Simulation summary

- cubic ZrMnFe₄ intermetallic (F4̄3m): r²SCAN enthalpy of formation -0.11 eV per atom
- X1-La₂SiO₅(101̄): r²SCAN surface energy per unit area 0.77 J/m2
- BaSrGe (Pnma), temperature: 300, mass of: Ba, mass: 226.0: Boltzmann equation in r2SCAN, with Ba's mass set to 226 share of κ_lat due to interband phonon tunnelling at 300 K (r2SCAN, Boltzmann equation, mass substitution on one element) 12.02 %, r2SCAN BTE 4ph share of heat-carrying phonon scattering at T = 300 K with mass substitution on one element 13.9 %, Λ_50 at 300 K (phonon BTE, r2SCAN, mass of one element changed) 12.7 nm, a-axis lattice thermal conductivity κ_lat at 300 K with mass substitution on one element (r2SCAN, phonon BTE) 0.75 W m⁻¹ K⁻¹, b-axis lattice thermal conductivity at 300 K (BTE, r2SCAN) with the atomic mass of one element changed 0.96 W m⁻¹ K⁻¹, phonon thermal conductivity in the c direction at 300 K from the BTE with r2SCAN force constants and one element assigned a different mass 0.91 W m⁻¹ K⁻¹
- monoclinic mercury cadmium sulfide Hg₅CdS₆(133̄) (Cm): r²SCAN surface energy per unit area 0.28 J/m2